At the PBE+D3 level, the V_Si⁰ defect (next to 4 Si) in CSi3 (space group P-4m2) (32-atom cell) shows a N(E) within ~0.4 eV of E_F of 0.101 states/eV per atom. At the DFT-PBEsol level, In4Sb3N (space group P-43m) (remark: doubtful) shows a N(E) within ~0.4 eV of E_F of 0.334 states/eV per atom. According to PBE+D3, beta-LiAl (space group Fd-3m) has a N(E) within ~0.4 eV of E_F of 0.174 states/eV per atom. According to RPBE, the Hf_Zr defect in ZrCuSiAs (space group P4/nmm) (12.5% Hf) has a N(E) within ~0.4 eV of E_F of 0.201 states/eV per atom. According to DFT-r2SCAN, Hf substituting for Zr (next to 6 N) in Zr5C2N3 (space group R-3m) (20% Hf) has a N(E) within ~0.4 eV of E_F of 0.238 states/eV per atom. According to DFT-PBE, TiTaC (space group Imma) (remark: doubtful: the average over energy may be far from the value at the Fermi level itself, and can even change the other way) has a N(E) within ~0.4 eV of E_F of 0.632 states/eV per atom. According to DFT (LDA), the V_Ba⁰ defect in BaAu2 (space group P6/mmm) (36-atom cell) has a N(E) within ~0.4 eV of E_F of 0.280 states/eV per atom. According to DFT-PBE, the Sb_Si defect in Sn3Ge2Si (space group P3m1) (1 in 4) has a N(E) within ~0.4 eV of E_F of 0.193 states/eV per atom. At the AM05 level, the Ta_W defect (site 3 of 3) in W3Mo2N5 (space group Cm) (16.7% Ta) (remark: doubtful: the cells may differ in a second way, such as a distortion that only some of them made, so their differences needn't come from the stated change) shows a N(E) within ~0.4 eV of E_F of 0.476 states/eV per atom. At the DFT-PBE level, the S_N defect (next to 3 Ru and 3 Ti) in RuZrTiN3 (space group P3m1) (16.7% S) shows a N(E) within ~0.4 eV of E_F of 0.350 states/eV per atom. At the DFT (LDA) level, Hf3ZrMoWN6 (space group R3) shows a N(E) within ~0.4 eV of E_F of 0.413 states/eV per atom. At the DFT-PBEsol level, the Pd_Pt defect in Pt2Ru3 (space group I4/mmm) (under -0.8% of biaxial strain in the (001) plane, 25% Pd) shows a N(E) within ~0.4 eV of E_F of 1.103 states/eV per atom. At the DFT-PBEsol level, the Sb_Si defect (site 2 of 2) in MoSiC2 (space group P3m1) (1 in 8) shows a N(E) within ~0.4 eV of E_F of 0.371 states/eV per atom. According to DFT-PBE, the Sb_Ge defect (next to 1 Si and 3 Sn) in Sn2SiGe3 (space group P3m1) (1 in 12) has a N(E) within ~0.4 eV of E_F of 0.157 states/eV per atom. At the DFT-r2SCAN level, Na5C3N6 (space group Im-3m) (remark: doubtful) shows a N(E) within ~0.4 eV of E_F of 0.361 states/eV per atom. At the DFT-PBEsol level, the Fe_Co defect in CoTe (cobalt monotelluride) (space group P6_3/mmc) (12.5% Fe) (remark: doubtful: the average over energy may be far from the value at the Fermi level itself, and can even change the other way) shows a N(E) within ~0.4 eV of E_F of 0.871 states/eV per atom. According to DFT-PBEsol, the As_Ge⁰ defect in ZnGeAs2 (zinc germanium diarsenide) (space group R3m) (28-atom cell) has a N(E) within ~0.4 eV of E_F of 0.211 states/eV per atom. At the DFT-PBEsol level, HfZr4C2N3 (space group Cm) shows a N(E) within ~0.4 eV of E_F of 0.243 states/eV per atom. According to DFT-r2SCAN, Al2InB3Sb6 (space group Cm) has a N(E) within ~0.4 eV of E_F of 0.074 states/eV per atom. According to DFT-PBEsol, Cd2PbO4 (space group I4/mmm) has a N(E) within ~0.4 eV of E_F of 0.091 states/eV per atom. According to DFT (LDA), the Sn_In defect in Pd8In2Se (space group P4/mmm) (25% Sn) has a N(E) within ~0.4 eV of E_F of 0.353 states/eV per atom. At the RPBE level, 1T-LiTiS2 (space group P-3m1) shows a N(E) within ~0.4 eV of E_F of 0.450 states/eV per atom. According to vdW-DF-cx, TaNbN2 (space group P-6m2) has a N(E) within ~0.4 eV of E_F of 0.088 states/eV per atom. At the DFT-PBE level, a neutral Ag vacancy in CaAg (space group Cmcm) (24-atom cell) shows a N(E) within ~0.4 eV of E_F of 0.586 states/eV per atom.